{"formula": "Al2Ga4Te3S3", "sg": "Cm", "xc": "HSE06+D3", "mean distance from Al to its 4 nearest neighbours [Å]": 2.469}